Crystal & System & expt. & Method & Magnetic moment [μB per atom] \\
\hline
half-Heusler VCoSb & parallel magnetic moments & VCoSb (C1_b half-Heusler, F-43m): saturation moment per atom = 0.06 μB & MGGAC & 0.33 \\